At the rev-vdW-DF2 level, a (11-20)-oriented AlIn2P2As surface (space group P3m1, no. 156) (slab thickness = 10.4 Å) shows an ionization potential of 5.43 eV.
According to r2SCAN, a (100)-oriented InScY2N4 surface (space group I-4m2, no. 119) (slab thickness = 4.8 Å) has an ionization potential of 3.50 eV.
At the PBEsol level, a (110) film of Si2N2O (about 9 Å thick, with P for the outermost N) shows an ionization potential of 5.82 eV.
According to r2SCAN, neutral P(Ti) in a sheet of TiPBr (simulation box of 36 atoms) (remark: doubtful) has an ionization potential of 4.84 eV.
According to LDA, a (11-20)-oriented α-lithium gallium oxide surface (space group R-3m, no. 166) (slab thickness = 4.3 Å) has an ionization potential of 5.75 eV.
At the HSE06@PBE level, a (11-20)-oriented CuPt-ordered Ga0.5Al0.5As surface (slab thickness = 16.0 Å) shows an ionization potential of 5.49 eV.
According to optB88-vdW, a 2D sheet of BiSb5Se9 has an ionization potential of 5.75 eV.
According to vdW-DF-cx, a (110)-oriented AgPS3 surface (space group C2/m, no. 12) (slab thickness = 17.0 Å) has an ionization potential of 5.56 eV.
According to LDA, a sheet of MgBrI (space group P3m1) (1 layer) has an ionization potential of 6.24 eV.
When the (110) surface of InP (F-43m) is measured, the ionisation energy is 5.68 eV (single crystal, (110) face, photoelectric threshold). At the PBEsol level, the (110) surface of zinc-blende InP (space group F-43m) (22.8 Å film) shows an ionization potential of 5.17 eV.
According to r2SCAN+D3(BJ), a 2D sheet of TiHf2S3Se3 (space group Cm, no. 8) (layer count 2) has an ionization potential of 5.95 eV.
When CsBr (Pm-3m) is measured, the ionisation energy is 7.29 eV (photoelectric threshold). At the PBE level, a (110)-oriented B2 cesium bromide surface (slab thickness = 12.0 Å) shows an ionization potential of 5.19 eV.
At the PBE level, a (11-20)-oriented YKS2 surface (space group R-3m, no. 166) (slab thickness = 8.1 Å) shows an ionization potential of 4.71 eV.
At the WC level, a (010)-oriented GaIn2As2Sb surface (space group Imm2, no. 44) (slab thickness = 12.9 Å) shows an ionization potential of 4.56 eV.
At the PBEsol level, a 2D sheet of GaInSSe (remark: doubtful) shows an ionization potential of 5.90 eV.
According to PBE, a (11-20)-oriented wurtzite beryllium telluride surface (slab thickness = 4.0 Å) has an ionization potential of 5.92 eV.
At the HSE06@PBE level, a (010)-oriented AlB3N3P surface (space group Cm, no. 8) (slab thickness = 4.2 Å) shows an ionization potential of 5.87 eV.
At the PBEsol level, a (11-20)-oriented Ga2In3P2As3 surface (space group R3m, no. 160) (slab thickness = 6.2 Å) shows an ionization potential of 5.09 eV.
According to revTPSS, a (001)-oriented ordered Hf0.5Zr0.5O2 surface (space group P21/c, no. 14) (slab thickness = 8.0 Å) has an ionization potential of 6.34 eV.
According to PBE, a 2D sheet of Ge6TeS5 has an ionization potential of 4.57 eV.
According to PBE, a (100)-oriented BAlN2 surface (space group Pmn21, no. 31) (slab thickness = 4.2 Å) has an ionization potential of 5.22 eV.
At the rev-vdW-DF2 level, a 2D sheet of GeBi2Te4 (space group R3m, no. 160) (1 layer thick) (remark: doubtful) shows an ionization potential of 5.42 eV.
At the r2SCAN+rVV10 level, a thin film exposing the (100) face of ordered GaAs0.4Sb0.6 (~8 Å slab cut parallel to {110} of the cubic parent structure, with N occupying the outermost As sites) shows an ionization potential of 4.93 eV.
At the revPBE+D3(BJ) level, a 2D sheet of lanthanum oxyiodide (LaOI) (space group P4/nmm, no. 129) (1 layer thick) shows an ionization potential of 6.48 eV.